DFT results

r2SCAN+rVV10 gives a surface Mo atom (bonded to 10 Mo, and to F and N of the adsorbate; 0.1 Å above the adsorbate-free surface's top heavy atom) beside reacted NF3 (split into N (on Mo) and 3 × F (on Mo)) on clean Mo(110) (surface concentration Γ = 0.89 nm⁻²) (remark: other products may be lower) a Mo-Mo bond length (min) of 2.64 Å, a longest Mo–Mo bond of 3.18 Å, a Mo–F bond length to the adsorbate of 2.26 Å and a Mo–N bond length to the adsorbate of 2.40 Å.